DFT results

We ran PET-OMat-S (machine-learned potential) on the titanium tantalum vanadium nitride Ti2TaVN2 (P4mm) and found that its shear modulus (VRH average) is 90.77 GPa, its E_Hill is 237.6 GPa, its elastic stiffness coefficient c11 is 309.6 GPa, its elastic stiffness coefficient c12 is 160.3 GPa, its elastic stiffness coefficient c13 is 142.1 GPa and its elastic stiffness coefficient c33 is 353.8 GPa. When C6NbSi4Zr (Pmm2) is calculated with MACE-MPA-0 (machine-learned potential), the shear modulus (VRH average) is 40.06 GPa, the E_Hill is 112.2 GPa, the Poisson's ratio (Hill) is 0.400, the longitudinal wave velocity of the polycrystalline aggregate is 7.500 km s⁻¹, the polycrystalline transverse sound velocity is 3.065 km s⁻¹ and the Debye temperature from elastic constants is 451.7 K.